## orthorhombic AlAu in Pnma
r2SCAN+rVV10 results
electric field gradient V_zz at the Al site: -1.10 10²¹ V/m²
field-gradient asymmetry (V_xx − V_yy)/V_zz at the Al nucleus: 0.55
highest nuclear quadrupole resonance frequency of ²⁷Al: 1.11 MHz

## orthorhombic AlAuCa in Pnma
r2SCAN+rVV10 results
electric field gradient V_zz at the Al site: -0.85 10²¹ V/m²
field-gradient asymmetry (V_xx − V_yy)/V_zz at the Al nucleus: 0.73
highest nuclear quadrupole resonance frequency of ²⁷Al: 0.83 MHz

## hexagonal Al3Pd2La in P6/mmm
r2SCAN+rVV10 results
electric field gradient V_zz at the Al site: -1.61 10²¹ V/m²
field-gradient asymmetry (V_xx − V_yy)/V_zz at the Al nucleus: 0.08
highest nuclear quadrupole resonance frequency of ²⁷Al: 1.71 MHz

## hexagonal AlAuNb in P63/mmc
r2SCAN+rVV10 results
electric field gradient V_zz at the Al site: 2.75 10²¹ V/m²
field-gradient asymmetry (V_xx − V_yy)/V_zz at the Al nucleus: 0.00
highest nuclear quadrupole resonance frequency of ²⁷Al: 2.93 MHz

## NaAlSi in P4/nmm
r2SCAN+rVV10 results
electric field gradient V_zz at the Al site: -0.31 10²¹ V/m²
field-gradient asymmetry (V_xx − V_yy)/V_zz at the Al nucleus: 0.00
highest nuclear quadrupole resonance frequency of ²⁷Al: 0.33 MHz
²⁷Al QCC: 1.11 MHz